First-principles data

## TiNbSn in P63/mmc
DFT-r2SCAN results
mean Bader effective charge Q$_B$ of Ti: 1.04 e
mean Bader effective charge Q$_B$ of Nb: 0.19 e
mean Bader effective charge Q$_B$ of Sn: -1.22 e

## Sc2NbCo2 in Immm
DFT-r2SCAN results
mean Bader effective charge Q$_B$ of Sc: 1.49 e
mean Bader effective charge Q$_B$ of Nb: -0.03 e
mean Bader effective charge Q$_B$ of Co: -1.47 e

## orthorhombic ZrNb$_2$B$_4$ in No. 71
DFT-r2SCAN results
mean Bader effective charge Q$_B$ of Zr: 1.68 e
mean Bader effective charge Q$_B$ of Nb: 1.09 e
mean Bader effective charge Q$_B$ of B: -0.97 e

## rock-salt LaSe in Fm-3m
r2SCAN+rVV10 results
mean Bader effective charge Q$_B$ of La: 1.54 e
mean Bader effective charge Q$_B$ of Se: -1.54 e

## orthorhombic CsH$_2$SI in No. 51
r2SCAN+rVV10 results
mean Bader effective charge Q$_B$ of Cs: 0.84 e
mean Bader effective charge Q$_B$ of H: 0.03 e
mean Bader effective charge Q$_B$ of S: -0.16 e
mean Bader effective charge Q$_B$ of I: -0.74 e

## Hg3Se2F2 in I213
DFT-r2SCAN results
mean Bader effective charge Q$_B$ of Hg: 0.66 e
mean Bader effective charge Q$_B$ of Se: -0.21 e
mean Bader effective charge Q$_B$ of F: -0.78 e

## orthorhombic AuInSn$_2$ in No. 63
DFT-r2SCAN results
mean Bader effective charge Q$_B$ of Au: -0.99 e
mean Bader effective charge Q$_B$ of In: 0.32 e
mean Bader effective charge Q$_B$ of Sn: 0.33 e

## orthorhombic Mg$_8$RuAu$_2$ in No. 71
DFT-r2SCAN results
mean Bader effective charge Q$_B$ of Mg: 1.47 e
mean Bader effective charge Q$_B$ of Ru: -4.96 e
mean Bader effective charge Q$_B$ of Au: -3.40 e